Simulation summary

At the DFT-PBEsol level, monoclinic Pd5PtTe4 (space group C2, No. 5) shows a bulk modulus of 100 GPa.
According to DFT-r2SCAN, orthorhombic Ti2Si (space group Pnma, No. 62) has a bulk modulus of 136 GPa.
According to r2SCAN+U, triclinic LiTi7V7O24(SO4) (space group P1, No. 1) has a bulk modulus of 107 GPa.
At the r2SCAN+U level, orthorhombic AcRuO3 (space group Pnma, No. 62) shows a bulk modulus of 172 GPa.
At the DFT-r2SCAN level, tetragonal Pd4Pt4Bi (space group I4/mmm, No. 139) shows a bulk modulus of 196 GPa.
According to DFT-r2SCAN, Ba3Sc2Te2O12 (space group P42/mcm) has a bulk modulus of 143 GPa.
According to r2SCAN+rVV10, orthorhombic Li3InTe3 (space group Cmc21, No. 36) has a bulk modulus of 25 GPa.
At the DFT-r2SCAN level, tetragonal FeGaBSe4 (space group I-4, No. 82) shows a bulk modulus of 53 GPa.
According to DFT-r2SCAN, HfTi2TaNbC5 (space group Cm) has a bulk modulus of 282 GPa.
According to DFT-r2SCAN, Bi(IO3)3 (space group P21/c) has a bulk modulus of 31 GPa.
At the r2SCAN+rVV10 level, monoclinic Bi2RhIrSe2 (space group P21, No. 4) shows a bulk modulus of 125 GPa.
According to DFT-r2SCAN, monoclinic Co7Al3 (space group C2/m, No. 12) has a bulk modulus of 178 GPa.
At the DFT-r2SCAN level, high-pressure clinoenstatite (magnesium metasilicate) (space group C2/c, No. 15) shows a bulk modulus of 121 GPa. In experiments on MgSiO3 (C2/c), the bulk modulus is 106.4 GPa (high-pressure clinoenstatite, 300 K, isothermal, uncertainty 17 GPa).
According to DFT-r2SCAN, orthorhombic CsPr5Ru9Ir3Si10Sb2 (space group Pmm2, No. 25) has a bulk modulus of 96 GPa.
According to r2SCAN+rVV10, Ta8Nb8InSe7 (space group P4mm) has a bulk modulus of 106 GPa.
According to r2SCAN+rVV10, tetragonal Zn3WO6 (space group P-421m, No. 113) has a bulk modulus of 145 GPa.
At the DFT-r2SCAN level, monoclinic lithium triniobate (space group P21/c, No. 14) shows a bulk modulus of 106 GPa.
According to DFT-r2SCAN, cubic LiPt2Zn (space group Fm-3m, No. 225) has a bulk modulus of 162 GPa.
According to DFT-r2SCAN, orthorhombic Sc2Hf2GeSi2Se (space group Cmcm, No. 63) has a bulk modulus of 115 GPa.
At the r2SCAN+U level, GeMoO5 (space group P4/n) shows a bulk modulus of 42 GPa.
At the DFT-r2SCAN level, Hf5Os6Ga2 (space group I4/mmm) shows a bulk modulus of 232 GPa.
According to DFT-r2SCAN, WNi5Cu3 (space group Amm2) has a bulk modulus of 216 GPa.
According to DFT-r2SCAN, monoclinic La2Pd (space group C2/m, No. 12) has a bulk modulus of 39 GPa.
At the r2SCAN+rVV10 level, Tl6W2TeO18 (space group P321) shows a bulk modulus of 139 GPa.
According to DFT-r2SCAN, Sc5Pt2In4 (space group Pbam) has a bulk modulus of 90 GPa.
At the DFT-r2SCAN level, rhombohedral Ta16CuGe4C8Se8 (space group R3m, No. 160) shows a bulk modulus of 111 GPa.
According to DFT-r2SCAN, orthorhombic aluminium phosphide (space group Pbam, No. 55) has a bulk modulus of 85 GPa. Experimentally, AlP (F-43m) has a bulk modulus of 95 GPa.
According to DFT-r2SCAN, tetragonal Mg3TaPt12 (space group P4/mmm, No. 123) has a bulk modulus of 221 GPa.
According to DFT-r2SCAN, NbPtAl (space group Cmcm) has a bulk modulus of 208 GPa.
According to r2SCAN+rVV10, GaAl5Sb6 (space group P31m) has a bulk modulus of 57 GPa.
At the DFT-r2SCAN level, orthorhombic CsYSiS4 (space group P212121, No. 19) shows a bulk modulus of 25 GPa.
At the DFT-r2SCAN level, monoclinic PdBi3 (space group C2/c, No. 15) shows a bulk modulus of 65 GPa.